Simulation summary

* a free-standing (011) film of 6 cation layers cut from polar orthorhombic (Pca21) HfO2, polar axis c, with 1 × (F⁻ added on the positive face and O replaced by F on the negative face) per 37 Å² cell: r2SCAN+rVV10 (remark: not checked against measurements; the bare film is only metastable) total-energy change from the pristine slab per charge pair introduced at the surfaces, with HF as reactant and H2O as product (negative = exothermic) -4.453 eV, ionisation potential shift relative to the clean slab (measured from the bulk valence band maximum, averaged over the two faces) 1.04 eV
* non-crystalline In–Ga–Zn oxide with [In]:[Ga]:[Zn] = 5:1:6, O atom (bonded to 3 In and 1 Zn; 3.22 Å from the defect) at an O vacancy (charge 0; the missing O was bonded to 1 In and 3 Zn; nearest metals In at 1.8 Å, Zn at 1.9 Å, Zn at 2.1 Å, Zn at 2.7 Å and Zn at 3.7 Å): DFT (r2SCAN) (remark: not checked against measurements; a learned potential made the glass; with the core hole its sign may differ) ΔEB(O 1s, initial state) with respect to the pristine-film O average 0.24 eV, initial-state ΔBE(O 1s) vs. the same atom without the defect -0.02 eV
* OH-terminated Si(111) (one OH per top-layer Si), etch step (*Si)3Si(OH) + HF(g) → (*Si)2SiF(OH) + *SiH (HF breaking the Si-Si back bond), 1.15 nm² supercell: r2SCAN+rVV10 out-of-plane dipole change per cell with the reaction products still adsorbed (relative to the surface before reaction, positive outwards) -0.20 e Å
* amorphous Ga2O3, Ga atom (with a share of the trapped electrons; neighbours O at 1.89, 1.89 and 2.01 Å; nearest metal Ga at 2.53 Å; 1.37 Å from the defect) at an O vacancy (charge 0; the missing O was bonded to 3 Ga; nearest metals Ga at 1.4 Å, Ga at 1.5 Å, Ga at 2.3 Å, Ga at 3.3 Å and Ga at 3.3 Å): LAK on r2SCAN geometries (remark: such values missed their lab check; a learned potential made the glass; the sign means little, as η is near 1) ⁷¹Ga quadrupolar coupling constant C_Q -25.5 MHz, asymmetry parameter η of the electric field gradient tensor 0.86
* gaseous Ti(SiMe3)(OMe)3, name: trimethoxo(trimethylsilyl)titanium: ωB97M-V//ωB97X-D3(BJ) Si 3p contribution to the orbital from which the electron is removed in vertical ionisation 35 %, Ti 3d contribution to the orbital from which the electron is removed in vertical ionisation 33 %, C 2p contribution to the orbital from which the electron is removed in vertical ionisation 9 %, Ti 4s contribution to the orbital from which the electron is removed in vertical ionisation 8 %, H 1s contribution to the orbital from which the electron is removed in vertical ionisation 6 %, portion of the vertically ionised orbital falling outside the shells occupied in the free atoms 4 %
* CH3CH2I* → CH3CHI* + H* step on the (0001) facet of Ru precovered with 2.9 TMM per nm², 1.02 nm² cell, tmm: trimethylenemethane: harmonic transition-state theory on rev-vdW-DF2 (remark: this method missed its lab check on clean surfaces' barriers; further bonds break past the saddle) base-10 logarithm of the forward reaction rate constant in s⁻¹ at 200 °C -1.5, base-10 logarithm of the forward reaction rate constant in s⁻¹ at 300 °C 0.8, base-10 logarithm of the forward reaction rate constant in s⁻¹ at 400 °C 2.4, log10 of the reverse rate constant in s⁻¹ at 300 °C, per site at unit coverages 4.4, log10 of the reactive sticking probability at 300 °C, assuming no blocking by the layer -12.7
* tetragonal ordered Mg0.5Zn0.5Se (space group P-4m2, #115), zinc-site antimony, atomically ordered alloy: r2SCAN+rVV10 unpaired electron count at charge +2 1, unpaired electron count at charge +1 0.0, unpaired electron count at charge 0 1, unpaired electron count at charge -1 0.0, Sb site-projected magnetic moment inside the PAW augmentation sphere, defect charge +2 0.10 Bohr magnetons, Sb site-projected magnetic moment inside the PAW augmentation sphere, defect charge 0 0.30 Bohr magnetons
* aqueous conversion of [Ru(C10H12N2O8)(OH)]²⁻ (octahedral, doublet, ligand bound by 2 amine N and 3 carboxyl O) to [Ru(C10H12N2O8)(OH)(H2O)]²⁻ (octahedral, doublet, ligand bound by 2 amine N and 2 carboxyl O), balanced by liquid water; ligand, in any protonation state: ethylenediaminetetraacetate: LC-ωPBE-D3(BJ)/SMD//B3LYP-D4 with no outer waters (remark: not checked against measurements) ΔG°(25 °C) 21.7 kJ/mol
* tetragonal Ta4N5 (space group I4/m, #87), Cd_i diffusion: RPBE on r2SCAN geometries (remark: not checked against measurements; a lower path may be missing) activation energy for migration in the [001] direction 3.71 eV, upper bound on the migration barrier for three-dimensional diffusion 4.69 eV, formation energy of the highest transition state for Cd migration, referenced to bulk Cd 8.42 eV
* Rh(CH3)(CO)2 + H → Rh(CO)2 + CH4 reaction with all species adsorbed on Rh(100): harmonic transition-state theory on RPBE//rev-vdW-DF2 (remark: the saddle is only one stage's, and another may be higher; DFT didn't follow the whole path) log10 of the forward rate constant in s⁻¹ at 200 °C, per site at unit coverages 9.4, log10 of the forward rate constant in s⁻¹ at 300 °C, per site at unit coverages 10.1, log10 of the forward rate constant in s⁻¹ at 400 °C, per site at unit coverages 10.5, log10 of the reverse rate constant in s⁻¹ at 300 °C, per site at unit coverages 3.5
* alpha-Al2O3 (space group R-3c), Y on Al's site next to Zr on Al's site, charge 0, spin 1/2, about C3 symmetry, nucleus: Y with 6 O at 2.08 to 2.28 Å, part of the defect, 2.86 Å from the atom with the most spin: PBEsol on HSE06 geometries (remark: hardly checked against measurements for such a metal; the isotropic part lacks core polarization) isotropic hyperfine constant a of yttrium-89 -11.3 MHz, ⁸⁹Y uniaxial hyperfine constant (A∥ − a_iso)/2 -1.29 MHz
* HBr-adsorbed hydroxylated m-ZrO2 (001) surface, 7.5 bridging OH groups/nm², coverage 0.93 per nm², reacted: split into Br (on Zr) and H (on O), 1 Br-H bond opened: ωB97M-V//r2SCAN+rVV10 (remark: not checked against measurements; other products may be lower) adsorption energy with surface reaction, referenced to the gas-phase molecule (exothermic negative) -1.66 eV
* (Y, Sb) co-doped rutile TiO2 with 1 Y and 1 Sb on Ti sites in 16 formula units, most stable configuration found, cell and ions fully relaxed, Cm symmetry: DD-PBE0 on r2SCAN+rVV10 geometries (remark: not checked against measurements; the rutile cell can't hold a distortion that may lower it) theoretical bandgap 3.12 eV
* protonolysis reaction Al(CH3)(OH)2(g) + H2O(g) → Al(OH)3(g) + CH4(g): PW6B95-D3(BJ)//ωB97X-D3(BJ) 298 K reaction enthalpy -132.0 kJ/mol
* non-crystalline In–Ga–Zn oxide with [In]:[Ga]:[Zn] = 1:3:6, O atom (bonded to 2 Ga and 1 Zn; 3.76 Å from the defect) at interstitial H (charge -1; as a hydroxyl; nearest metals Ga at 2.5 Å, Zn at 2.7 Å, Ga at 2.8 Å, Zn at 2.9 Å and In at 2.9 Å): LAK on r2SCAN geometries (remark: such values missed their lab check; a learned potential made the glass; metals trap two of the electrons, and in HSE06 such forms are almost never as stable as charge +1; includes a lasting rearrangement of the glass; the sign means little, as η is near 1) ¹⁷O quadrupolar coupling constant C_Q 4.72 MHz
* GaN, gallium-site gold, defects of charge -2 at 1×10²⁰ cm⁻³, no scattering by free electrons or holes, mean over crystal directions: PBEsol (partly with r2SCAN force constants) + T-matrix and Boltzmann transport (remark: the same calculation in r2SCAN missed its lab check on dopants that give free carriers; the defect's scattering is probably a little low; from a small supercell, whose images affect the defect strongly; rough, as an atom is too loosely held to be harmonic) LTC at 300 K with the defect modelled solely by changes in interatomic force constants 87.1 W/m·K
* the aqueous conversion of [Hf(C2O4)2(OH)2(H2O)]²⁻ (pentagonal bipyramidal, singlet, ligand bound by 4 carboxyl O) to [Hf(C2O4)2(OH)2]²⁻ (octahedral, singlet, ligand bound by 4 carboxyl O), balanced by liquid water; ligand, in any protonation state: oxalate: ωB97M-V/SMD//B3LYP-D4 with no outer waters (remark: not checked against measurements) ΔG°(25 °C) -1.8 kJ/mol
* a-GaZnO (Ga:Zn = 1:5), Ga atom (bonded to 5 O; to 4 O without the defect; 3.81 Å from the defect) at an O vacancy (charge +2; the missing O was bonded to 1 Ga and 2 Zn; nearest metals Zn at 1.8 Å, Zn at 1.8 Å, Ga at 2.9 Å, Zn at 3.1 Å and Zn at 3.5 Å): LAK on r2SCAN geometries (remark: such values missed their lab check; a learned potential made the glass; the sign means little, as η is near 1) ⁷¹Ga quadrupolar coupling constant C_Q 11.8 MHz
* bimolecular gas-phase abstraction step GeH3 + WCl6 → GeH3Cl + WCl5: CCSD(T)//ωB97X-D3(BJ) (remark: the same calculation in ωB97M-V missed its lab check on transition metals' reaction enthalpies; strong spin-orbit coupling is left out) 298 K reaction enthalpy -196.9 kJ/mol
* an extra Rh atom in amorphous Si4O5N2, charge +1, mean over cells' lowest sites: DFT (r2SCAN) (remark: a learned potential made the glass) atoms-in-molecules (AIM) charge on Rh 0.39 e, total magnetization 1 Bohr magnetons
* a-InGaO (In:Ga = 2:1), In atom (bonded to 5 O; to 6 O without the defect; 2.55 Å from the defect) at an O vacancy (charge +2; the missing O was bonded to 2 In and 1 Ga; nearest metals Ga at 2.0 Å, In at 2.3 Å, In at 2.6 Å, Ga at 2.9 Å and Ga at 3.7 Å): DFT (r2SCAN) (remark: not checked against measurements; a learned potential made the glass; without the cell's charged background, about 0.2 eV higher per unit of positive charge; with the core hole its sign may differ) ΔEB(In 1s, initial state) with respect to the pristine-film In average 0.14 eV, initial-state ΔBE(In 1s) vs. the same atom without the defect 0.32 eV
* OH/H-terminated Si0.5Ge0.5(100) (OH on Si and H on Ge of each dimer, alternating sides along the row), N atom (in N2, which has no bond to the surface; bonded to N; accepting an H bond from O; one of 2 alike) of reacted N2O (split into N2 (with no bond to the surface) and O (on Si)), adsorbate coverage of 0.82 per nm²: r2SCAN ΔSCF on r2SCAN+rVV10 geometries (remark: one random arrangement of the alloy; other products may be lower; less sure, as electrons probably drifted into a level that the hole pulls down; a charge-transfer final state, so the main line may lie higher) BE(N 1s) relative to E_vac of the surface prior to adsorption (single-line experimental calibration) 405.68 eV
* gaseous FeOF2, name: difluorooxoiron: binary-encounter-Bethe (BEB) theory on G0W0 levels//ωB97X-D3(BJ) (remark: not checked against measurements) electron-impact TICS at 15 eV 0.167 Å², electron-impact TICS at 20 eV 1.33 Å², electron-impact TICS at 30 eV 3.38 Å², electron-impact TICS at 50 eV 5.61 Å², electron-impact TICS at 70 eV 6.56 Å², electron-impact TICS at 100 eV 7.07 Å²
* cubic ordered Ga0.25Al0.75P (space group P-43m, #215), silicon at an interstitial site, ordered alloy, elemental reference states for all atomic chemical potentials: rev-vdW-DF2 with HSE06 band edges (remark: a lower state may be missing; not checked against measurements) ΔHf (EF = E_VBM + Eg/2) 3.75 eV, equilibrium charge state for a mid-gap Fermi level 2 e